- pair of neutral Cl and Hf atoms in vacuum, lowest electronic state located, positive if the negative end points away from Hf: scalar-relativistic r2SCAN dipole moment (0.7 Å apart) -1.10 D, dipole moment (0.8 Å apart) -0.43 D, dipole moment (0.9 Å apart) 0.44 D, dipole moment (1 Å apart) 0.38 D, dipole moment (1.1 Å apart) -1.62 D, dipole moment (1.2 Å apart) -1.01 D
- Ge, pair made of an interstitial H atom and the vacancy (Hᵢ–V_Ge), total magnetic moment 1 μB for q = 0 and 0 μB for q = -1: HSE06 + one-dimensional multiphonon theory (remark: the spin is unsure; from an extrapolated curve; near or past the s-wave limit, so it only shows fast capture; such values missed their lab check badly, and real capture can be far faster) direct multiphonon capture cross-section at 300 K (hole capture at charge -1) 3.3e-13 cm², direct multiphonon capture cross-section at 150 K (hole capture at charge -1) 3e-13 cm², direct multiphonon capture cross-section at 450 K (hole capture at charge -1) 3e-13 cm², direct multiphonon capture coefficient at 300 K (hole capture at charge -1) 6.3e-06 cm³/s, activation energy of the capture cross-section near 300 K (hole capture at charge -1) 0.00 eV
- MgO, substitutional Ba on the Mg site (Ba_Mg), defect conc. 1E20/cm³, charge 0: PBEsol (partly with r2SCAN force constants) + T-matrix and Boltzmann transport (remark: the same calculation in r2SCAN missed its lab check) mean phonon-defect scattering rate from the mass change alone (2 THz) 4.0 ns⁻¹, mean phonon-defect scattering rate from the mass change alone (3 THz) 76 ns⁻¹, mean phonon-defect scattering rate from the mass change alone (4 THz) 410 ns⁻¹, mean phonon-defect scattering rate from the mass change alone (6 THz) 55 ns⁻¹, mean phonon-defect scattering rate from the mass change alone (8 THz) 26 ns⁻¹, mean phonon-defect scattering rate from the mass change alone (12 THz) 20 ns⁻¹
- Ru (0001), bare, reaction PhSH → S* + C6H5* + H* (in which further bonds part too; PhSH = benzenethiol), surface cell area 1.01 nm²: rev-vdW-DF2//r2SCAN+rVV10 (remark: r2SCAN+rVV10 missed its lab check on barriers) activation barrier (from the adsorbed state) 0.51 eV, transition-state energy (relative to the separated reactants) -2.65 eV
- a parallel bilayer of WS2 on MoS2 in AbA BcB stacking, sites lettered from the bottom, anions in capitals, strained to a common lattice: rev-vdW-DF2 (remark: not checked against measurements) valence band maximum relative to the vacuum above -5.633 eV, conduction band minimum relative to the vacuum above -4.451 eV
- a free-standing (001) film of 6 cation layers cut from polar orthorhombic (Pca21) ZrO2, polar axis c, 1×2 cell, with 3 × (F⁻ added on the positive face and O replaced by F on the negative face) per 53 Å² cell: one-shot HSE06 on r2SCAN+rVV10 orbitals and geometries (remark: not checked against measurements; the k-mesh can miss a band edge) ionisation energy (polarization's positive face) 8.04 eV, ionisation energy (polarization's negative face) 8.35 eV, electron affinity (polarization's positive face) 2.70 eV, electron affinity (polarization's negative face) 3.01 eV, calculated band gap (counting any surface states) 5.34 eV
- chlorinated monoclinic HfO₂(-111) surface at a Cl coverage of 9.2 nm⁻², reaction Hf* + 4 Cl* + 2 Hhfac(g) → Hf vacancy + HfCl2(hfac)2(g) + 2 HCl(g) at a top Hf atom (originally bonded to 4 O and 3 Cl), 1.31 nm² supercell: HSE06-D3(BJ)//r2SCAN+rVV10 (remark: r2SCAN+rVV10 missed its lab check on which materials etch; includes the strain of a crowded layer; may include a rearrangement of the surface) overall reaction energy per atom removed 1.22 eV
- gaseous TeO2, name: tellurium dioxide: ωB97X-D3(BJ) Hirshfeld charge on the Te atom 0.75 e, Hirshfeld charge on each O atom -0.38 e
- diamond cubic Si (Fd-3m), Co on Si's site, in the growth that favours it most, with chemical potentials relative to the elements of -1.23 eV for Co and 0 eV for Si: r2SCAN with HSE06 band edges (remark: not checked against measurements) formation energy with Fermi level at valence band top (charge +1) 2.87 eV, formation energy with Fermi level at valence band top (charge 0) 3.21 eV, formation energy with Fermi level at valence band top (charge -1) 4.16 eV, formation energy with Fermi level at valence band top (charge -2) 5.50 eV, formation energy with Fermi level in mid gap 3.21 eV
- freestanding Hf₀.₅Zr₀.₅O₂ membrane with (010) faces and 6 cation layers, derived from the monoclinic P21/c polymorph, Hf and Zr ordered in alternating planes, 2 × (O → 2 F) per face per 27 Å² surface cell: one-shot HSE06 on r2SCAN+rVV10 orbitals and geometries (remark: not checked against measurements) surface energy (mean of both faces, relative to the crystal and free HF and H2O at 0 K) -1.07 J/m2, energy relative to the bulk monoclinic (P21/c) phase and free HF and H2O at 0 K -297.0 meV per cation, energy change from the bare film (per O replaced by 2 F, taking up HF and giving off H2O, negative if favorable) -2.015 eV, change in ionisation energy from the bare film (from the bulk band edge, mean of both faces) 0.90 eV
- gas-phase reaction Mo(cyclo[CH2CHCHCHCHCHCH])(CO)2 + Si(OH)2(OSiH3)2 → MoH(cyclo[CH2CHCHCHCHCHCH])(OSi(OH)(OSiH3)2)(CO)2, second reactant: a molecular model of a geminal silanol; surface modeled: silica: transition-state theory with Eckart tunneling on PBE0-D3(BJ)//ωB97X-D3(BJ) (remark: not checked against measurements; overstated, as the saddle lies below the reactants) log10 of the rate constant in cm³ molecule⁻¹ s⁻¹ (100 °C, high-pressure limit) -15.4, log10 of the rate constant in cm³ molecule⁻¹ s⁻¹ (200 °C, high-pressure limit) -15.8, log10 of the rate constant in cm³ molecule⁻¹ s⁻¹ (300 °C, high-pressure limit) -15.9, log10 of the rate constant in cm³ molecule⁻¹ s⁻¹ (400 °C, high-pressure limit) -16.1
- Ti₅Ge₃ (P6₃/mcm), after r2SCAN structural relaxation: GGA-PBEsol ballistic conductance per area (across the (0001) plane) 0.383 ×10¹⁵ S/m², ballistic conductance per area (across the (10-10) plane) 0.267 ×10¹⁵ S/m², ballistic conductance per area (across the (11-20) plane) 0.268 ×10¹⁵ S/m², ballistic conductance per area (across the (10-11) plane) 0.360 ×10¹⁵ S/m²